Crystal; Space group; Case; Theory; Remark; ΔQ (+1/0) [amu^½ Å]; Maximum ionic displacement between the +1 and 0 charge states [Å]
4H-SiC; P63mc; interstitial C next to interstitial O, net spin 1 μB at charge +1 and 0 μB at charge 0; HISS; -; 2.07; 0.41
diamond cubic Si; Fd-3m; Al on Si's site next to Te on Si's site, net spin 0 μB at charge +1 and 1 μB at charge 0; DD-r2SCAN; depends on the cell's size; 0.96; 0.06